crystal	space group	case	functional	remark	result
aqueous species V(NO3)(H2O)5²⁺	-	capped trigonal prismatic, triplet, ligand bound by 2 O; ligand, in any protonation state: nitrate	ωB97M-V/SMD//B3LYP-D4 with no outer waters	-	intrinsic atomic orbital (IAO) charge of the V atom 1.53 e; Σq_IAO over the NO3 ligand -0.54 e; average IAO charge per water ligand 0.20 e; most positive IAO partial charge among the hydrogen atoms 0.452 e; net spin population (α − β) on V 1.99
H-decorated MoS2 single layer, 8.6 H adatoms per nm²	-	reaction 1/2 H2(g) → H(surface), periodic surface cell, 1.40 nm² in area	RPBE//r2SCAN+rVV10	not checked against measurements; a rebuilt layer, which a real surface needn't reach; its electronic state is in doubt	mean energy of reaction for building up this coverage from zero 0.98 eV; interval-averaged reaction energy (coverage from 5.7/nm² to the current coverage) 0.73 eV
indium zinc oxide (amorphous, 5 In per 1 Zn)	-	In atom (neighbours O at 2.13, 2.17, 2.19, 2.20 and 2.37 Å; H at 1.91 Å; nearest metal Zn at 2.75 Å; 1.91 Å from the defect) at interstitial H (charge -1; as H on metal; nearest metals In at 1.9 Å, In at 1.9 Å, In at 3.2 Å, In at 3.2 Å and In at 3.5 Å)	HSE06 on r2SCAN geometries	such values missed their lab check, which had only other elements; a learned potential made the glass; usually not the lowest form at this charge; includes a lasting rearrangement of the glass	¹¹⁵In NQCC (C_Q) 203 MHz; quadrupolar asymmetry 0.70
Al2O3 layer on the 4H-SiC(0001) surface	-	O atom (bonded to 1 Si at 1.72 Å and 2 Al at 1.87 to 1.96 Å; 2.3 Å from the defect's centre; 0.9 Å into the amorphous Al2O3 from the interface at the Si face (0001) of 4H-SiC) at an O vacancy (charge 0; 2.9 Å into the amorphous Al2O3 from the interface at the Si face (0001) of 4H-SiC) in a stack	PBEsol ΔSCF on HSE06 geometries	atoms' shifts narrowly missed their lab check; one small model of the interface	O 1s chemical shift relative to the same atom in the absence of the defect 0.09 eV; O 1s chemical shift due to initial-state effects, relative to the same atom in the defect-free system 0.35 eV; O 1s ΔBE, final-state part (with defect minus without, same atom) -0.26 eV
amorphous In-Ga oxide (In:Ga = 2:1)	-	H atom (neighbours Ga at 1.75 Å (which has 4 O), In at 2.02 Å (5 O), In at 2.17 Å (5 O); nearest O at 2.45 and 2.57 Å) at an O vacancy holding one H (charge +1; as H on metal; the missing O was bonded to 2 In and 2 Ga; nearest metals Ga at 2.0 Å, In at 2.0 Å, In at 2.2 Å, Ga at 2.5 Å and Ga at 3.7 Å)	r2SCAN	such values missed their lab check, which had only other elements; a learned potential made the glass	electric quadrupole coupling constant C_Q of the ²H nucleus -0.040 MHz; quadrupolar asymmetry 0.22
amorphous In-Ga-Zn oxide (In:Ga:Zn = 5:1:6)	-	Zn atom (bonded to 4 O at 1.92 to 2.15 Å), defect-free, quenched sample 7	r2SCAN	such values missed their lab check; a learned potential made the glass	nuclear quadrupole coupling constant C_Q of ⁶⁷Zn -23.1 MHz; quadrupolar asymmetry 0.74
amorphous In-Ga-Zn-O (In:Ga:Zn = 10:1:1)	-	O atom (bonded to 3 In and 1 Zn; 2.88 Å from the defect) at an O vacancy with one H 2.5 Å away (charge -1; as H on metal; the missing O was bonded to 3 In and 1 Ga; the metals nearest to the vacant site are Ga at 1.6 Å, In at 2.1 Å, In at 2.2 Å, In at 2.4 Å and In at 3.6 Å)	r2SCAN	such values missed their lab check; a learned potential made the glass; the structure isn't a minimum in HSE06; metals trap two of the electrons, and in HSE06 such forms are almost never as stable as charge +1	nuclear quadrupole coupling constant C_Q of ¹⁷O -2.90 MHz; quadrupolar asymmetry 0.86
heterobilayer of PtSSe over PtSe2, stacked AbC AcB, with atomic planes Se, Pt, S from the bottom up in the upper layer	-	atomic planes listed from the bottom, A/B/C for anions, layers strained to share one in-plane unit cell	optB86b-vdW	not checked against measurements	computed band-gap energy 0.71 eV
beta-gallia	-	Se substitutional on O (Se_O), O site type: 4 × Ga at mean 2.01 Å, spin polarization 0 μB at q = +6 and 1 μB at q = +5	r2SCAN	it has rearranged away from the named sites; one charge is never the lowest (negative U); an unsure charge correction; this method missed its lab check	(6+/5+) level relative to the valence band maximum 0.31 eV; (6+/5+) level's depth below the conduction band minimum 2.71 eV
zirconium	P6_3/mmc	Fe diffusing by the vacancy mechanism, substituting for Zr, as a complex with a vacant Zr site	RPBE on r2SCAN geometries	not checked against measurements	migration energy in the (001) plane 0.68 eV; upper limit on the migration energy for diffusion in all three dimensions 0.68 eV; maximum saddle-point energy of the dopant-moving jumps, with the lowest dopant–vacancy pair as zero 0.70 eV; vacancy–solute binding energy, positive for attraction 0.05 eV
V2AlC	P63/mmc	Pd on V's site	r2SCAN	not checked against measurements	heat of solution of palladium (references: bulk Pd and bulk V) 1.95 eV
wurtzite GaN	P63mc	As on N's site next to P on N's site, charge 0, C1 symmetry, local vibrational mode: the highest of 3, mainly a stretch of Ga-P, in a phonon gap	PBEsol at r2SCAN's lattice	its lab check passed, but had no case like this	harmonic vibrational frequency 479 1/cm
indium zinc oxide (amorphous, 2 In per 1 Zn)	-	O atom (neighbours Zn at 2.03 Å (which has 4 O), Zn at 2.08 Å (4 O), In at 2.09 Å (5 O), In at 2.17 Å (5 O); 3.36 Å from the defect) at an O vacancy (charge +2; the missing O was bonded to 3 In; nearest metals In at 2.0 Å, In at 2.3 Å, Zn at 3.3 Å, In at 3.3 Å and In at 3.6 Å)	HSE06 ΔSCF on r2SCAN geometries	not checked against measurements; a learned potential made the glass; the structure isn't a minimum in HSE06; includes a lasting rearrangement of the glass; without the cell's charged background, about 0.2 eV higher per unit of positive charge	O 1s binding energy relative to the average for oxygen in the defect-free film -0.10 eV
hexagonal lanthanum(III) oxide	-	Hf–Hf complex (Hf_La–Hf_La), charge -1, spin 1/2, about C1 symmetry, nucleus: Hf with 5 O at 2.05 to 2.16 Å, part of the defect, 7.63 Å from the atom with the most spin	DD-PBE0 on HSE06 geometries	this charge is never the stable one; the cell is far too small for this state; the isotropic part lacks core polarization	¹⁷⁷Hf Fermi contact hyperfine interaction 4.34 MHz; ¹⁷⁷Hf dipolar HFC A_dip (A∥ = A_iso + 2A_dip) 0.05 MHz
In2O3 (amorphous)	-	O atom (bonded to 3 In; 2.83 Å from the defect) at an O vacancy (charge 0; the missing O was bonded to 4 In; nearest metals In at 1.9 Å, In at 2.0 Å, In at 2.4 Å, In at 2.5 Å and In at 3.6 Å)	r2SCAN	such values missed their lab check; a learned potential made the glass; it may ionize in a larger cell	nuclear quadrupole coupling constant C_Q of ¹⁷O 5.38 MHz; quadrupolar asymmetry 0.73
amorphous In-Ga-Zn-O (In:Ga:Zn = 1:4:1)	-	O atom (bonded to 3 Ga; 2.67 Å from the defect) at an O vacancy holding two H (charge +2; as one H on metal and a hydroxyl; the missing O was bonded to 2 Ga and 1 Zn; nearest metals Ga at 1.8 Å, Ga at 1.9 Å, Zn at 2.6 Å, Ga at 2.9 Å and Ga at 3.7 Å)	r2SCAN	not checked against measurements; a learned potential made the glass; without the cell's charged background, about 0.2 eV higher per unit of positive charge; with the core hole its sign may differ	initial-state O 1s core-level binding energy shift relative to the O average in the defect-free film 0.91 eV; O 1s binding energy shift in the initial-state approximation, relative to the same atom without the defect 0.13 eV